Calculated properties

Compound & Case & Theory & Remark & Result \\
\hline
freestanding HfO2 membrane with (011) faces and 8 cation layers, derived from the monoclinic P21/c polymorph & H2O uptake: 4 per 37 Å² per face & one-shot HSE06 on r2SCAN+rVV10 orbitals and geometries & not checked against measurements & energy relative to the bulk monoclinic (P21/c) phase and free H2O at 0 K -112.9 meV per cation \\
a free-standing (010) film of 6 cation layers cut from antipolar orthorhombic (Pbca) Hf0.5Zr0.5O2 & indexed on a 10.0 × 5.2 × 5.1 Å cell, Hf and Zr in alternate planes, with 2 H2O taken up on each face per 51 Å² cell & one-shot HSE06 on r2SCAN+rVV10 orbitals and geometries & not checked against measurements & energy relative to the bulk monoclinic (P21/c) phase and free H2O at 0 K 158.9 meV per cation; energy of the crystal that it was cut from relative to the bulk monoclinic (P21/c) phase 54.8 meV per cation \\